Simulation summary

Cs2FeO4 (No. 62) (temperature: 300) was studied in Boltzmann equation in PET-OMat, on a structure that the potential relaxed and DFT didn't, where its mean width of the phonons, as a share of their frequency, at 300 K by the Boltzmann equation in a learned potential equals 30.89 %.
Within r²SCAN+D4, with independent particles, Sb8Se3 (No. 166) is found to have a film's extinction coefficient k at 248 nm of 2.42 and a film's refractive index n at 248 nm of 1.03.
KNaLiP7 (P212121) was studied in HSE06 hybrid DFT, where its calculated least direct gap equals 2.94 eV.
Within r2SCAN meta-GGA, PtGa4 (No. 229) is found to have a formation energy of -0.08 eV/atom.
Cs2HgCdZnSnSb4 (No. 21) was studied in HSE06 hybrid DFT, where its formation energy equals -0.27 eV/atom.
Within r2SCAN meta-GGA, CaAs2O6 (No. 162) is found to have a calculated band gap of 4.49 eV.
Within r2SCAN meta-GGA, Rb3O (No. 193) is found to have a contrast of the reflectance between polarisations at 633 nm of 5 points.
Within r²SCAN+U, CuTi2O5 (C2/c) is found to have a net magnetic moment of 0.00 μB/atom.
Within HSE06, on the structure from r²SCAN+U, of the electrons alone, at long wavelengths, Ca3Mn2W2O12 (No. 1) is found to have a birefringence of 0.184 and a refractive index of 2.205.
Within r²SCAN+U+rVV10, Cu2SiF8 (C2/m) is found to have a lowest optical vibration of 83 cm⁻¹.
Within r2SCAN meta-GGA, Li4Cu3 (No. 191) (spin-orbit: if heavy) is found to have a logarithmic mean energy of the phonons that couple in r2SCAN, with any correction for spin-orbit coupling of 15.4 meV, a London penetration depth without defects in r2SCAN, with any correction for spin-orbit coupling of 34 nm, a coherence length without defects in r2SCAN, with any correction for spin-orbit coupling of 6602 nm and a product of λ and the phonons' mean square energy in r2SCAN, with any correction for spin-orbit coupling of 196 meV².
Within r²SCAN+rVV10, CaGeTe2 (Pm) is found to have a volume of 30.5 Å³/atom.
Within r2SCAN meta-GGA, HfTaW3C2 (No. 107) is found to have a formation energy of -0.40 eV/atom.
Within r²SCAN+rVV10 with independent particles and HSE06's gap, at long wavelengths, Li2Sr5Ca10Si4S18 (No. 166) is found to have a long-wave birefringence by independent particles of 0.036.
Ti3Ru2OsP3 (Cm) was studied in r²SCAN+rVV10, where its density equals 8.56 g/cm³, its energy above competing phases equals 10 meV/atom, its cohesive energy equals 6.32 eV/atom and its states at Fermi level equals 0.47 per eV per atom.
Within HSE06 hybrid DFT, CsCuPTeSe2 (No. 14) is found to have a lattice thermal conductivity in its best direction at 300 K by the Boltzmann equation in HSE06 of 0.53 W/(m K).